Simulation summary

bare TiN(100) slab, reaction Mo(CO)6 → Mo(CO)5* + CO* at a full inhibitor layer of pyridine (bound by pyridine → C5H4N* + ½ H2; 4.5 per nm²), 1.78 nm² periodic slab model
functional: r2SCAN+rVV10
remark: not checked against measurements; from a constrained structure, not a true saddle; the inhibitors move aside, over an unknown barrier
saddle-point energy relative to the isolated reactants: 3.84 eV
change in transition-state energy due to the inhibitor (inhibited − uninhibited, most favorable site on each): 4.92 eV

clean (110) surface of tungsten, reaction Mo(NtBu)2(NMe2)2 → Mo(NtBu)(NMe2)2* + NtBu* (Mo(NtBu)2(NMe2)2 = bis(tert-butylimido)bis(dimethylamido)molybdenum) at a full inhibitor layer of aniline (bound by aniline → C6H6N* + ½ H2; 2.7 per nm²), less one molecule per cell,, 1.48 nm² periodic slab model
functional: r2SCAN+rVV10
remark: not checked against measurements; from a constrained structure, not a true saddle
saddle-point energy relative to the isolated reactants: 1.15 eV
activation energy from the adsorbed state: 2.40 eV
change in transition-state energy due to the inhibitor (inhibited − uninhibited, most favorable site on each): 6.33 eV

amorphous HfO₂ with 6.7 OH/nm², reaction [C8H17S]* + HfCp(NMe2)3 → NMe2* + [C8H17S]Hf(C5H5)(NMe2)2 (HfCp(NMe2)3 = (cyclopentadienyl)tris(dimethylamido)hafnium) at a full inhibitor layer of 1-octanethiol (bound by OctSH + OH* → C8H17S* + H2O; 4.2 per nm²), less one molecule per cell,, 1.19 nm² periodic slab model
functional: r2SCAN+rVV10
remark: not checked against measurements; from a constrained structure, not a true saddle; one patch of a glass that a learned potential made
saddle-point energy relative to the isolated reactants: 0.37 eV
activation energy from the adsorbed state: 1.27 eV

clean (0001) surface of ruthenium, reaction [C8H17S]* + Ru(EtCp)2 → EtCp* + [C8H17S]Ru(EtCp) (Ru(EtCp)2 = bis(ethylcyclopentadienyl)ruthenium) at a full inhibitor layer of 1-octanethiol (bound by OctSH → C8H17S* + ½ H2; 5.7 per nm²), 1.57 nm² periodic slab model
functional: r2SCAN+rVV10
remark: not checked against measurements; an inhibitor lifts off the surface, over an unknown barrier; from a constrained structure, not a true saddle
saddle-point energy relative to the isolated reactants: 7.63 eV
activation energy from the adsorbed state: 8.08 eV